Computed values

compound & case & method & remark & result \\
\hline
an isolated pair of neutral Ir and Pb atoms & lowest electronic state found, head-on collision, by centre-of-mass energy & scalar-relativistic PBE0 & not checked against measurements; lacks spin-orbit coupling, which matters here & r$_{min}$(E = 1 eV) 1.978 Å; r$_{min}$(E = 3 eV) 1.914 Å; r$_{min}$(E = 10 eV) 1.770 Å; r$_{min}$(E = 30 eV) 1.565 Å; r$_{min}$(E = 100 eV) 1.301 Å \\
Rh–Ta pair (neutral atoms, isolated) & lowest state found, head-on (180° c.m. scattering), c.m. energies & scalar-relativistic MP2 & not checked against measurements; lacks spin-orbit coupling, which matters here; less sure, as one determinant describes the pair poorly & r$_{min}$(E = 100 eV) 1.146 Å \\
Ge–Re pair (neutral atoms, isolated) & lowest state found, head-on (180° c.m. scattering), c.m. energies & scalar-relativistic MP2 & not checked against measurements; lacks spin-orbit coupling, which matters here & r$_{min}$(E = 1 eV) 1.826 Å; r$_{min}$(E = 3 eV) 1.741 Å; r$_{min}$(E = 100 eV) 1.125 Å \\
Rb–Pd pair (neutral atoms, isolated) & lowest state found, head-on (180° c.m. scattering), c.m. energies & scalar-relativistic MP2 & not checked against measurements & r$_{min}$(E = 1 eV) 1.929 Å; r$_{min}$(E = 3 eV) 1.809 Å; r$_{min}$(E = 10 eV) 1.614 Å; r$_{min}$(E = 30 eV) 1.396 Å; r$_{min}$(E = 100 eV) 1.137 Å; r$_{min}$(E = 300 eV) 0.909 Å \\